DFT results

r2SCAN gives a Si dangling bond (backed by three Si) with added NH2 near the interface of SiO2 on Si0.75Ge0.25(001) strained to Si (at a depth of 0.8 Å in the Si0.75Ge0.25 from interface 2) (remark: one site in one model; the site was built around H, so may be tight; a lower structure may be missing; its depth differs with its charge; not checked against measurements) a passivation energy with atoms taken from or released to N2 and H2 molecules, E_F at mid-gap of Si0.75Ge0.25 (negative exothermic) of -2.00 eV and an energy of passivation by NH3 with release of 1/2 H2 (exothermic if negative), Fermi level at mid-gap of Si0.75Ge0.25 of -1.01 eV.